[PBEsol on r2SCAN geometries] Ag interstitial in a-HfSiO4, charge 0, mean over cells' lowest sites (remark: not checked against measurements; a learned potential made the glass; an electronic state is unsure): dissolution energy relative to bulk Ag = 2.35 eV, solution energy with a gas-phase Ag atom as reference = -0.74 eV